Task: estimate the HSE06 result for an O vacancy near the interface of SiO2 on Si3N4 (2.7 Å into the amorphous SiO2 from interface 1, at a site bonded to 2 Si) (remark: one site in one model; shallow levels aren't counted).
Answer: stable defect charge at EF − EV = 0, with EV that of a-Si₃N₄ 2 e and charge state of lowest formation energy at the conduction band minimum of amorphous Si₃N₄ -1 e